With RPBE at r2SCAN's lattice, we obtain for a Sc–H defect pair (Sc_Hf–H_i) in ferroelectric orthorhombic hafnium oxide (charge -2, C1 symmetry, local vibrational mode: the highest of 3) a harmonic frequency of 1559 cm^-1.
With DFT (PBEsol), we obtain for the band of the Si-O stretch of OH bonded to Hf and Si (one mode per cell) at the reacting site after the step Hf-O-H* + ZrCl4 → Hf-O-ZrCl3* + HCl (earlier: HfCl4 binds at O-H and loses Cl as HCl, then H2O replaces the grafted group's Cl with OH, releasing HCl (three times)) on hydroxylated α-cristobalite SiO2(101) (single silanols, 4.9 OH/nm²) (1.6 nm² cell) (remark: such values missed their lab check in r2SCAN+rVV10; the product may have lower forms; less sure, as it couples to atoms that were held) a harmonic vibrational frequency of 802 cm^-1.
Calculations on the band of the antisymmetric Ge-H stretch of GeH3 bonded to Ge (one mode per cell) at the reacting site after the step Ge2H6(g) → GeH3* + GeH3* (at two bonded surface atoms (bare Si and bare Ge)) on Si(110) surface with all other sites capped by H (1.3 nm² cell) with DFT (PBEsol) (remark: the product may have lower forms) yield a harmonic vibrational frequency of 2074 cm^-1.
Calculations on the band of the twist of CH2 bonded to C and three Ru (mixed with the rock of CH3 bonded to C; 2 modes per cell) at the reacting site after the step ZnEt* → Zn* + Et* (earlier: ZnEt2 dissociates at its bond to Et) on clean (0001) surface of ruthenium (1.0 nm² cell) with rev-vdW-DF2 (remark: such values missed their lab check in r2SCAN+rVV10; the product may have lower forms) yield a mean harmonic wavenumber weighted by IR intensity of 1323 cm^-1.
Calculations on the band of the antisymmetric deformation of CH3 bonded to Si (the higher in wavenumber of 2 such; one mode per cell) at the reacting site after the step SiMe3Cl → SiMe3* + Cl* on bare α-Al2O3(0001) (1.4 nm² cell) with rev-vdW-DF2 (remark: such values missed their lab check in r2SCAN+rVV10; other bonds also changed, which the equation doesn't show; the product may have lower forms) yield a harmonic vibrational frequency of 1458 cm^-1.